Boltzmann equation in PET-MAD, on a structure that the potential relaxed and DFT didn't run on BiPO4 (P3121), temperature: 300 finished: direction-averaged lattice thermal conductivity at 300 K from the phonon BTE with a machine-learning interatomic potential = 1.09 W/m·K, BTE-calculated κ_latt in the direction of easiest heat flow at 300 K (ML interatomic potential) = 1.69 W/m·K, Boltzmann-transport lattice thermal conductivity κ_l along the poorest-conducting direction at 300 K from a machine-learned force field = 0.79 W/m·K, κ_L anisotropy (max/min) at 300 K from the phonon BTE with an ML potential = 2.15, average isotopically pure lattice thermal conductivity at 300 K (BTE, machine-learning potential) = 1.09 W/m·K, mean relative phonon linewidth at 300 K (BTE, machine-learning potential) = 6.4 %
Boltzmann equation in PET-MAD, on a structure that the potential relaxed and DFT didn't run on Lu2O2Te (I4/mmm), temperature: 300 finished: direction-averaged lattice thermal conductivity at 300 K from the phonon BTE with a machine-learning interatomic potential = 10.46 W/m·K, BTE-calculated κ_latt in the direction of easiest heat flow at 300 K (ML interatomic potential) = 13.82 W/m·K, Boltzmann-transport lattice thermal conductivity κ_l along the poorest-conducting direction at 300 K from a machine-learned force field = 3.75 W/m·K, κ_L anisotropy (max/min) at 300 K from the phonon BTE with an ML potential = 3.69, average isotopically pure lattice thermal conductivity at 300 K (BTE, machine-learning potential) = 10.61 W/m·K, mean relative phonon linewidth at 300 K (BTE, machine-learning potential) = 1.1 %
Boltzmann equation in PET-MAD, on a structure that the potential relaxed and DFT didn't run on NaLi2Cu3N2 (C2), temperature: 300 finished: direction-averaged lattice thermal conductivity at 300 K from the phonon BTE with a machine-learning interatomic potential = 3.23 W/m·K, BTE-calculated κ_latt in the direction of easiest heat flow at 300 K (ML interatomic potential) = 3.83 W/m·K, Boltzmann-transport lattice thermal conductivity κ_l along the poorest-conducting direction at 300 K from a machine-learned force field = 2.30 W/m·K, κ_L anisotropy (max/min) at 300 K from the phonon BTE with an ML potential = 1.67, average isotopically pure lattice thermal conductivity at 300 K (BTE, machine-learning potential) = 3.26 W/m·K, mean relative phonon linewidth at 300 K (BTE, machine-learning potential) = 2.8 %
Boltzmann equation in PET-MAD, on a structure that the potential relaxed and DFT didn't run on scheelite-type SrZnF4, temperature: 300 finished: direction-averaged lattice thermal conductivity at 300 K from the phonon BTE with a machine-learning interatomic potential = 1.45 W/m·K, BTE-calculated κ_latt in the direction of easiest heat flow at 300 K (ML interatomic potential) = 1.58 W/m·K, Boltzmann-transport lattice thermal conductivity κ_l along the poorest-conducting direction at 300 K from a machine-learned force field = 1.18 W/m·K, κ_L anisotropy (max/min) at 300 K from the phonon BTE with an ML potential = 1.33, average isotopically pure lattice thermal conductivity at 300 K (BTE, machine-learning potential) = 1.45 W/m·K, mean relative phonon linewidth at 300 K (BTE, machine-learning potential) = 7.4 %
Boltzmann equation in PET-MAD, on a structure that the potential relaxed and DFT didn't run on Li2Zn3Mo4N8 (P-3m1), temperature: 300 finished: direction-averaged lattice thermal conductivity at 300 K from the phonon BTE with a machine-learning interatomic potential = 23.78 W/m·K, BTE-calculated κ_latt in the direction of easiest heat flow at 300 K (ML interatomic potential) = 34.10 W/m·K, Boltzmann-transport lattice thermal conductivity κ_l along the poorest-conducting direction at 300 K from a machine-learned force field = 3.12 W/m·K, κ_L anisotropy (max/min) at 300 K from the phonon BTE with an ML potential = 10.92, average isotopically pure lattice thermal conductivity at 300 K (BTE, machine-learning potential) = 28.40 W/m·K, mean relative phonon linewidth at 300 K (BTE, machine-learning potential) = 0.6 %
Boltzmann equation in PET-OMAD (on a structure that the potential relaxed and DFT didn't) run on KCuO2 (Cmcm), temperature: 300 finished: direction-averaged lattice thermal conductivity at 300 K from the phonon BTE with a machine-learning interatomic potential = 4.50 W/m·K, BTE-calculated κ_latt in the direction of easiest heat flow at 300 K (ML interatomic potential) = 9.50 W/m·K, Boltzmann-transport lattice thermal conductivity κ_l along the poorest-conducting direction at 300 K from a machine-learned force field = 1.70 W/m·K, κ_L anisotropy (max/min) at 300 K from the phonon BTE with an ML potential = 5.47, average isotopically pure lattice thermal conductivity at 300 K (BTE, machine-learning potential) = 4.50 W/m·K, mean relative phonon linewidth at 300 K (BTE, machine-learning potential) = 3.3 %
Boltzmann equation in PET-MAD, on a structure that the potential relaxed and DFT didn't run on NaAlSi2S6 (Cc), temperature: 300 finished: direction-averaged lattice thermal conductivity at 300 K from the phonon BTE with a machine-learning interatomic potential = 0.95 W/m·K, BTE-calculated κ_latt in the direction of easiest heat flow at 300 K (ML interatomic potential) = 1.27 W/m·K, Boltzmann-transport lattice thermal conductivity κ_l along the poorest-conducting direction at 300 K from a machine-learned force field = 0.61 W/m·K, κ_L anisotropy (max/min) at 300 K from the phonon BTE with an ML potential = 2.08, average isotopically pure lattice thermal conductivity at 300 K (BTE, machine-learning potential) = 0.96 W/m·K, mean relative phonon linewidth at 300 K (BTE, machine-learning potential) = 4.2 %
Boltzmann equation in PET-MAD, on a structure that the potential relaxed and DFT didn't run on MgBeGeO4 (Pnma), temperature: 300 finished: direction-averaged lattice thermal conductivity at 300 K from the phonon BTE with a machine-learning interatomic potential = 16.82 W/m·K, BTE-calculated κ_latt in the direction of easiest heat flow at 300 K (ML interatomic potential) = 20.07 W/m·K, Boltzmann-transport lattice thermal conductivity κ_l along the poorest-conducting direction at 300 K from a machine-learned force field = 10.92 W/m·K, κ_L anisotropy (max/min) at 300 K from the phonon BTE with an ML potential = 1.84, average isotopically pure lattice thermal conductivity at 300 K (BTE, machine-learning potential) = 17.42 W/m·K, mean relative phonon linewidth at 300 K (BTE, machine-learning potential) = 1.1 %
Boltzmann equation in PET-MAD, on a structure that the potential relaxed and DFT didn't run on CaMg3(CO3)4 (R32), temperature: 300 finished: direction-averaged lattice thermal conductivity at 300 K from the phonon BTE with a machine-learning interatomic potential = 4.05 W/m·K, BTE-calculated κ_latt in the direction of easiest heat flow at 300 K (ML interatomic potential) = 5.26 W/m·K, Boltzmann-transport lattice thermal conductivity κ_l along the poorest-conducting direction at 300 K from a machine-learned force field = 3.45 W/m·K, κ_L anisotropy (max/min) at 300 K from the phonon BTE with an ML potential = 1.53, average isotopically pure lattice thermal conductivity at 300 K (BTE, machine-learning potential) = 4.08 W/m·K, mean relative phonon linewidth at 300 K (BTE, machine-learning potential) = 2.0 %
Boltzmann equation in PET-MAD, on a structure that the potential relaxed and DFT didn't run on Cs2RbSbO3 (P213), temperature: 300 finished: direction-averaged lattice thermal conductivity at 300 K from the phonon BTE with a machine-learning interatomic potential = 0.53 W/m·K, BTE-calculated κ_latt in the direction of easiest heat flow at 300 K (ML interatomic potential) = 0.53 W/m·K, Boltzmann-transport lattice thermal conductivity κ_l along the poorest-conducting direction at 300 K from a machine-learned force field = 0.53 W/m·K, κ_L anisotropy (max/min) at 300 K from the phonon BTE with an ML potential = 1.00, average isotopically pure lattice thermal conductivity at 300 K (BTE, machine-learning potential) = 0.53 W/m·K, mean relative phonon linewidth at 300 K (BTE, machine-learning potential) = 6.9 %
Boltzmann equation in PET-MAD (on a structure that the potential relaxed and DFT didn't) run on löllingite (FeAs2), temperature: 300 finished: direction-averaged lattice thermal conductivity at 300 K from the phonon BTE with a machine-learning interatomic potential = 35.60 W/m·K, BTE-calculated κ_latt in the direction of easiest heat flow at 300 K (ML interatomic potential) = 39.20 W/m·K, Boltzmann-transport lattice thermal conductivity κ_l along the poorest-conducting direction at 300 K from a machine-learned force field = 32.3 W/m·K, κ_L anisotropy (max/min) at 300 K from the phonon BTE with an ML potential = 1.21, average isotopically pure lattice thermal conductivity at 300 K (BTE, machine-learning potential) = 35.80 W/m·K, mean relative phonon linewidth at 300 K (BTE, machine-learning potential) = 0.3 %
Boltzmann equation in PET-OMAD, on a structure that the potential relaxed and DFT didn't run on Cs2BaHgSb2 (Pmc21), temperature: 300 finished: direction-averaged lattice thermal conductivity at 300 K from the phonon BTE with a machine-learning interatomic potential = 0.29 W/m·K, BTE-calculated κ_latt in the direction of easiest heat flow at 300 K (ML interatomic potential) = 0.39 W/m·K, Boltzmann-transport lattice thermal conductivity κ_l along the poorest-conducting direction at 300 K from a machine-learned force field = 0.19 W/m·K, κ_L anisotropy (max/min) at 300 K from the phonon BTE with an ML potential = 2.04, average isotopically pure lattice thermal conductivity at 300 K (BTE, machine-learning potential) = 0.29 W/m·K, mean relative phonon linewidth at 300 K (BTE, machine-learning potential) = 7.8 %
Boltzmann equation in PET-OMAD, on a structure that the potential relaxed and DFT didn't run on PbBiScS4 (Pnma), temperature: 300 finished: direction-averaged lattice thermal conductivity at 300 K from the phonon BTE with a machine-learning interatomic potential = 0.96 W/m·K, BTE-calculated κ_latt in the direction of easiest heat flow at 300 K (ML interatomic potential) = 1.57 W/m·K, Boltzmann-transport lattice thermal conductivity κ_l along the poorest-conducting direction at 300 K from a machine-learned force field = 0.65 W/m·K, κ_L anisotropy (max/min) at 300 K from the phonon BTE with an ML potential = 2.40, average isotopically pure lattice thermal conductivity at 300 K (BTE, machine-learning potential) = 0.96 W/m·K, mean relative phonon linewidth at 300 K (BTE, machine-learning potential) = 4.7 %
Boltzmann equation in PET-MAD (on a structure that the potential relaxed and DFT didn't) run on Pb2RhTaO6 (R-3), temperature: 300 finished: direction-averaged lattice thermal conductivity at 300 K from the phonon BTE with a machine-learning interatomic potential = 2.10 W/m·K, BTE-calculated κ_latt in the direction of easiest heat flow at 300 K (ML interatomic potential) = 2.30 W/m·K, Boltzmann-transport lattice thermal conductivity κ_l along the poorest-conducting direction at 300 K from a machine-learned force field = 2.10 W/m·K, κ_L anisotropy (max/min) at 300 K from the phonon BTE with an ML potential = 1.13, average isotopically pure lattice thermal conductivity at 300 K (BTE, machine-learning potential) = 2.10 W/m·K, mean relative phonon linewidth at 300 K (BTE, machine-learning potential) = 5.6 %
Boltzmann equation in PET-MAD, on a structure that the potential relaxed and DFT didn't run on KP (P212121), temperature: 300 finished: direction-averaged lattice thermal conductivity at 300 K from the phonon BTE with a machine-learning interatomic potential = 0.99 W/m·K, BTE-calculated κ_latt in the direction of easiest heat flow at 300 K (ML interatomic potential) = 1.42 W/m·K, Boltzmann-transport lattice thermal conductivity κ_l along the poorest-conducting direction at 300 K from a machine-learned force field = 0.74 W/m·K, κ_L anisotropy (max/min) at 300 K from the phonon BTE with an ML potential = 1.91, average isotopically pure lattice thermal conductivity at 300 K (BTE, machine-learning potential) = 0.99 W/m·K, mean relative phonon linewidth at 300 K (BTE, machine-learning potential) = 3.5 %
Boltzmann equation in PET-MAD (on a structure that the potential relaxed and DFT didn't) run on Na3AlP2 (Ibam), temperature: 300 finished: direction-averaged lattice thermal conductivity at 300 K from the phonon BTE with a machine-learning interatomic potential = 1.50 W/m·K, BTE-calculated κ_latt in the direction of easiest heat flow at 300 K (ML interatomic potential) = 1.90 W/m·K, Boltzmann-transport lattice thermal conductivity κ_l along the poorest-conducting direction at 300 K from a machine-learned force field = 1.30 W/m·K, κ_L anisotropy (max/min) at 300 K from the phonon BTE with an ML potential = 1.49, average isotopically pure lattice thermal conductivity at 300 K (BTE, machine-learning potential) = 1.50 W/m·K, mean relative phonon linewidth at 300 K (BTE, machine-learning potential) = 4.8 %